Task: estimate the PET-OMAD-S (machine-learned potential) result for AlAu₆Y in C2/m.
Answer: enthalpy of formation -0.46 eV atom⁻¹